First-principles data

DFT-PBEsol predicts that ScAuSn (P-62m) has a mean density of states in a window of roughly ±0.4 eV centred on E_F of 0.623 states/eV per atom. DFT-PBEsol gives CGe4Si4Sn (P1) a theoretical E_g of 0.0 eV. DFT-HSE06 predicts that the (11-20) surface of As2Cs4Zn (R-3m) (film thickness 12.3 Å) has a theoretical E_g of 0.9 eV. DFT-HSE06 predicts that Au substituting for Zn in Cd3ZnO4 (Pmn21) (1 in 4) (remark: doubtful: it includes the strain energy of another functional's geometry) has an energy of substitution of 4.9 eV. DFT-r2SCAN gives AlAsGa3Sb3 (Cm) a volume per atom of 28 Å^3/atom. DFT-r2SCAN gives the point defect Al_Pt in In7Pt3 (Im-3m) (1/12 substitution) a unit-cell parameter a of 9.534 Å, an average bond length at the dopant site (9 nearest neighbors) of 2.892 Å and an atomic volume change ΔΩ/Ω_0 of 0.960 %. HSE12s gives a sheet of BiIn3Sb2Te9 (Cm) (2 layers) (remark: doubtful) an ionization potential of 5.5 eV. MACE-MPA-0 (machine-learned potential) gives B4FeNi5 (C2/m) a formation energy of -0.2 eV/atom. DFT-HSE06 predicts that the (10-10) surface of Ag2AlY3 (P-3m1) (film thickness 4.4 Å) has an electron work function of 2.9 eV. DFT-PBEsol gives F6RaRh (R-3m) (remark: without LO-TO splitting) a maximum zone-center phonon frequency (no LO-TO splitting) of 583 cm-1. PET-OMat-S (machine-learned potential) gives BNbV (I4/mmm) a bulk elastic modulus of 229 GPa. DFT-PBEsol predicts that Cd2Hg3MgS8Zn2 (C2) has a m_h* (harmonic average over directions) of 0.236 m_0 and an enthalpy of mixing ΔH_mix from the C2 end members CdHg2ZnS4 and CdMg2ZnS4 of -0.117 meV atom⁻¹. DFT-HSE06 predicts that the (100) surface of CuIn4Pd (I422) (film thickness 9.9 Å) has a theoretical E_g of 0.0 eV. SOGGA gives the (10-10) surface of Ga3Hf3NiRh2 (P-62m) (film thickness 18.4 Å) (remark: doubtful: it includes the strain energy of another functional's geometry) a surface energy σ of 2.4 J m-2. DFT-HSE06 predicts that the point defect Cl_Te (site 4 of 4) in Pb7SSe2Te4 (P1) (1/8 substitution) has a theoretical largest spacing between adjacent energy levels near the Fermi level of 0.700 eV and a theoretical occupied-unoccupied gap of 0.000 eV. N12 predicts that MgPb5S2Se3Te (I4mm) has an effective mass of electrons of 0.14 m_0. DFT-PBEsol gives the point defect Ba_In (q = 0) (next to 2 Ag and 3 In) in AgBaIn6 (P4/mmm) (32-atom supercell) a mean density of states in a window of roughly ±0.4 eV centred on E_F of 0.356 states/eV per atom. DFT-PBEsol gives FeGe4La2 (Amm2) a formation energy of -0.6 eV/atom. r2SCAN+SOC gives the (101) surface of gamma-CuTi-type AgTi (film thickness 8.1 Å) an electron work function of 4.1 eV. SOGGA predicts that the point defect V_Ga (q = 0) (5-fold site) in Cu6Ga5Sc3 (C2/m) (28-atom supercell) has a mean density of states in a window of roughly ±0.4 eV centred on E_F of 0.519 states/eV per atom. DFT-r2SCAN predicts that the (001) surface of Ca2N2Rh (I4/mmm) (film thickness 12.2 Å) has a mean density of states in a window of roughly ±0.2 eV centred on E_F of 0.723 states/eV per atom. HISS gives the (100) surface of Al5Co4Ir (Cmmm) (film thickness 8.1 Å) a theoretical E_g of 0.0 eV. DFT (LDA) predicts that the point defect Ge_Sn in Cs2SnTe4Zn (I-42m) (1/4 substitution) has a theoretical largest spacing between adjacent energy levels near the Fermi level of 0.784 eV and a theoretical occupied-unoccupied gap of 0.784 eV. rev-vdW-DF2 gives a film, in (11-20) orientation, of SSc2Si (~7 Å thick ({110} of the parent cubic lattice), outermost Sc replaced by In) a theoretical E_g of 0.0 eV.